Calculated properties

PBEsol gives a single molybdenum adatom on Ru(0001) whose surface layer is a quarter Pb (remark: the same calculation in r2SCAN+rVV10 missed its lab check on metal adatoms; the adatom is metastable, as it's lower once it enters or rearranges the surface; the added element's arrangement is assumed) an adsorption energy relative to the free atom (negative = bound) of -5.681 eV. r2SCAN+rVV10 gives a single Ru adatom on Cu(111) covered by one pseudomorphic Zn layer (remark: this method missed its lab check on metal adatoms; the adatom is metastable, as it's lower once it enters or rearranges the surface; functionals disagree on its spin; the added element's arrangement is assumed) an adsorption energy relative to the free atom (negative = bound) of -3.888 eV. RPBE predicts that a single Ir atom adsorbed on Mo(110) at a biaxial strain of −3% (remark: the same calculation in r2SCAN+rVV10 missed its lab check on metal adatoms) has an adsorption energy relative to the free atom (negative = bound) of -6.660 eV. PBEsol predicts that a single Mo adatom on Ta(110) with Si in a quarter of its top layer (remark: the same calculation in r2SCAN+rVV10 missed its lab check on metal adatoms; the added element's arrangement is assumed) has an adsorption energy relative to the free atom (negative = bound) of -6.290 eV.